Relaxed structures from a DFT study of ZrCp(NMe2)3 adsorbed on β-Si3N4(0001) with 6.0 OH and 6.0 NH per nm²

They can include metastable forms and reference structures, such as a clean host or a free molecule. Learned potentials proposed many of the starting structures, and made any amorphous part.

A slab (C11H59N63O9Si45Zr), relaxed in r2SCAN+rVV10 with the first 60 atoms held:
188
Lattice="13.1581 0 0 -6.5791 11.3953 0 0 0 32" pbc="T T F"
H 10.907 0.976 5
H 6.859 1.361 5
H 1.971 1.461 5
H 4.328 4.775 5
H 0.28 5.159 5
H 8.55 5.26 5
H -2.251 8.573 5
H 6.859 8.957 5
H 1.971 9.058 5
H 4.546 1.866 5.36
H -0.657 2.727 5.36
H 9.268 3.005 5.359
H -2.033 5.664 5.36
H 5.922 6.525 5.36
H 2.689 6.803 5.359
H 4.546 9.463 5.36
H -0.657 10.323 5.36
H -3.89 10.602 5.359
N 8.772 0 6.197
Si 10.487 0.212 6.197
Si 7.731 1.379 6.197
Si 1.52 2.207 6.197
N -0.203 2.392 6.197
N 4.609 2.426 6.197
N 8.752 2.779 6.197
N 2.193 3.798 6.197
Si 3.908 4.011 6.197
Si 1.152 5.177 6.197
Si 8.099 6.006 6.197
N -1.97 6.225 6.197
N 6.376 6.191 6.197
N 2.173 6.577 6.197
N -4.386 7.597 6.197
Si -2.672 7.809 6.197
Si 7.731 8.975 6.197
Si 1.52 9.804 6.197
N -0.203 9.989 6.197
N 4.609 10.023 6.197
N -4.406 10.375 6.197
N 4.386 0 7.649
N 10.985 1.02 7.649
N 1.97 1.372 7.649
N 6.782 1.406 7.649
Si 5.059 1.591 7.649
Si -1.152 2.42 7.649
Si 9.251 3.586 7.649
N -2.193 3.799 7.649
N 4.406 4.818 7.649
N 0.203 5.205 7.649
N 8.549 5.171 7.649
Si -1.52 5.389 7.649
Si 5.427 6.218 7.649
Si 2.672 7.384 7.649
N 4.386 7.597 7.649
N -2.173 8.617 7.649
N 1.97 8.969 7.649
N 6.782 9.003 7.649
Si 5.059 9.188 7.649
Si -1.152 10.017 7.649
Si -3.908 11.183 7.649
Si 10.488 0.204 9.106
Si 7.739 1.39 9.098
Si 1.509 2.21 9.098
N -0.215 2.402 9.1
N 4.619 2.411 9.1
N 8.757 2.793 9.095
N 2.195 3.802 9.123
Si 3.914 3.997 9.099
Si 1.158 5.187 9.102
Si 8.082 6.006 9.099
N -1.963 6.207 9.102
N 6.357 6.197 9.101
N 2.186 6.587 9.097
N -4.387 7.597 9.126
Si -2.664 7.792 9.098
Si 7.739 8.989 9.098
Si 1.506 9.806 9.096
N -0.221 9.989 9.1
N 4.61 10.007 9.098
N -4.39 10.387 9.099
N 2.187 11.394 9.116
N 10.973 1.001 10.547
N 1.991 1.394 10.54
N 1.941 8.967 10.548
N 6.801 1.433 10.555
Si 5.081 1.587 10.562
Si -1.164 2.394 10.567
Si 9.247 3.601 10.557
N 10.96 3.795 10.636
N 4.418 4.791 10.555
N 0.219 5.221 10.559
N 8.512 5.171 10.552
Si -1.503 5.371 10.563
Si 5.411 6.209 10.562
Si 2.668 7.398 10.557
N -2.162 8.585 10.554
N 6.799 9.034 10.55
Si 5.073 9.198 10.565
Si -1.161 9.995 10.562
Si -3.903 11.21 10.553
N 4.387 7.604 10.661
N -2.182 11.391 10.663
N -0.165 2.374 11.941
Si 7.748 1.359 12.013
Si 1.51 2.209 12.013
N 4.57 2.438 11.977
N 8.779 2.735 11.976
Si 3.884 4.015 12.018
Si 1.142 5.149 12.033
Si 8.108 6.015 12.017
N -2.019 6.23 11.973
N 6.404 6.23 11.973
N 2.195 6.517 11.959
Si -2.69 7.809 12.018
Si 7.735 8.964 12.011
Si 1.541 9.819 12.006
N -0.169 10.009 11.976
N 4.569 10.047 11.982
N -4.382 10.332 11.964
Si 10.501 0.268 12.068
N 2.194 11.389 12.141
N 2.187 3.788 12.171
N 8.768 7.599 12.159
H 4.08 1.811 12.615
H 9.606 2.554 12.56
H -2.488 5.605 12.63
H 2.973 6.418 12.61
H 6.106 6.961 12.619
H 4.051 9.42 12.598
H -3.595 10.216 12.603
H -0.463 10.747 12.616
H -0.726 2.081 12.755
H 1.871 0.385 13.132
H 5.971 9.563 13.104
H 6.02 1.966 13.203
H 8.511 4.207 13.161
H 5.27 5.21 13.207
H -0.561 5.843 13.186
H 1.889 8.011 13.183
H -1.303 9.012 13.19
O 10.948 1.165 13.295
O 2.018 1.336 13.306
O 6.763 1.347 13.325
O 4.362 4.879 13.323
O 8.616 5.167 13.312
O -2.21 8.679 13.317
O 2.055 8.964 13.311
O 6.732 8.974 13.302
O 0.195 5.253 13.356
H -1.532 3.892 14.318
H 10.793 0.632 14.734
H 9.321 2.594 14.778
H 1.957 2.84 15.15
H 4.64 9.677 15.121
C -2.098 3.899 15.238
H 6.054 10.726 15.293
H 0.792 4.131 15.423
H 2.479 10.498 15.366
C 9.857 3.204 15.488
N 10.792 0.26 15.747
C 5.089 10.471 15.728
C 1.318 3.309 15.903
H 1.526 0.619 15.993
H 8.742 0.713 16.027
C 2.833 11.251 16.077
N 0.384 2.342 16.448
C -1.713 4.539 16.439
H -0.83 5.143 16.579
H 1.966 3.709 16.695
H 5.236 10.081 16.739
C 9.49 3.425 16.837
C 1.059 1.116 16.851
Zr 11.601 2.067 16.899
H 2.798 10.826 17.083
H 0.356 0.399 17.306
H 8.608 3.035 17.326
C 10.475 4.246 17.431
H 1.835 1.311 17.604
H 10.486 4.588 18.455
H 9.39 1.286 18.78
N 11.489 1.461 18.869
H 0.362 1.644 19.389
C 10.203 1.271 19.51
C -0.604 1.441 19.852
H 10.156 0.302 20.027
H 9.998 2.053 20.258
H 12.616 0.467 20.357
H -0.767 2.201 20.631
